DFT results

RPBE//r²SCAN+rVV10 predicts that initially clean W(110) after adsorption of 1.2 H atoms per nm² (simulation cell with a 0.85 nm² cross-section parallel to the surface) (remark: r2SCAN+rVV10 missed its lab check on level shifts) has a work function of 4.62 eV and a change in work function from the unmodified surface of -0.02 eV. r2SCAN meta-GGA predicts that a freestanding 0.7 nm (110) film of Ta (space group Im$\bar{3}$m) (thickness: 3 atomic layers, adsorbate: O (ordered, top side only), coverage: 6.5 atoms/nm²) (remark: this method missed its lab check on elements' work functions) has a work function (mean of the top and bottom faces) of 4.81 eV. rev-vdW-DF2 gives an adlayer of SiCl on Ni/Si-terminated NiSi(111) (1.16 nm² cell) a work function (0.9 per nm²) of 5.13 eV, a mean Bader charge per adsorbate (0.9 per nm²) of -0.08 e, a work function (3.5 per nm²) of 5.28 eV, a mean Bader charge per adsorbate (3.5 per nm²) of -0.05 e, a work function (6.9 per nm²) of 5.63 eV and a mean Bader charge per adsorbate (6.9 per nm²) of 0.03 e. r²SCAN+rVV10 gives coherently strained Co on Ir(100) (2-layer film) a work function of 4.11 eV, a shortest distance from the first layer to substrate Ir of 2.62 Å, a Bader charge per atom of the first layer of 0.17 e, a magnitude of the top layer's Hirshfeld spin moment per atom of 2.09 μB and a top layer's d-band centre relative to the Fermi level of -1.88 eV. r2SCAN meta-GGA predicts that a freestanding 0.19 nm (0001) film of Pd$_2$Si (space group P$\bar{6}$2m) (1 atomic layer, both faces Pd/Si-terminated and cut 1.75 Å above the next Pd/Si layer) (remark: this method missed its lab check on elements' work functions; may not be converged in k-points) has a work function of 4.78 eV. rev-vdW-DF2 gives an atomic H adlayer on the Si/Ti-terminated C54-TiSi$_2$(131) surface (a < b < c) (1.11 nm² of surface per periodic cell) a work function (0.9 per nm²) of 4.42 eV, a mean Bader charge per adsorbate (0.9 per nm²) of -0.51 e, a work function (2.7 per nm²) of 4.35 eV, a mean Bader charge per adsorbate (2.7 per nm²) of -0.58 e, a work function (5.4 per nm²) of 4.49 eV and a mean Bader charge per adsorbate (5.4 per nm²) of -0.58 e. r²SCAN+rVV10 predicts that pseudomorphic Fe on W(110) (1 monolayer) has a work function of 4.36 eV, a shortest distance from the first layer to substrate W of 2.53 Å, a Bader charge per atom of the first layer of -0.03 e, a magnitude of the top layer's Hirshfeld spin moment per atom of 2.90 μB and a top layer's d-band centre relative to the Fermi level of -1.17 eV. r²SCAN+rVV10 predicts that initially clean Al(100) after adsorption of 6.3 Cl atoms per nm² (simulation cell with a 1.27 nm² cross-section parallel to the surface) (remark: a rebuilt layer, which a real surface needn't reach; this method missed its lab check on level shifts) has a work function of 5.44 eV and a change in work function from the unmodified surface of 1.02 eV. r²SCAN+rVV10 gives the molybdenum (110) surface with a half-monolayer (2×1) oxygen overlayer in threefold hollow sites, after adsorption of 14.3 chlorine atoms per square nanometer (simulation cell with a 1.12 nm² cross-section parallel to the surface) (remark: a rebuilt layer, which a real surface needn't reach; this method missed its lab check on level shifts) a work function of 5.72 eV and a change in work function from the unmodified surface of 0.55 eV. rev-vdW-DF2 predicts that an adlayer of OH on the Al-terminated (100) surface of RuAl (1.07 nm² of surface per periodic cell) (remark: the surface itself rearranges) has a work function (9.3 per nm²) of 4.57 eV, a mean Bader charge per adsorbate (9.3 per nm²) of -0.87 e, a work function (11.2 per nm²) of 4.40 eV, a mean Bader charge per adsorbate (11.2 per nm²) of -0.87 e, a work function (13.0 per nm²) of 3.80 eV and a mean Bader charge per adsorbate (13.0 per nm²) of -0.87 e. RPBE on rescaled r²SCAN geometries predicts that a free-standing [2$\bar{1}$$\bar{1}$0] nanowire (d = 1.23 nm) of Os (space group P6$_3$/mmc) (23 atoms in one repeat length) (remark: this method missed its lab check on elements' work functions) has a work function of 4.87 eV. RPBE on rescaled r²SCAN geometries predicts that a freestanding 1.14 nm (100) film of Rh (space group Fm$\bar{3}$m) (thickness: 6 atomic layers, adsorbate: N (ordered, top side only), coverage: 6.9 atoms/nm²) (remark: this method missed its lab check on elements' work functions) has a work function (mean of the top and bottom faces) of 5.05 eV.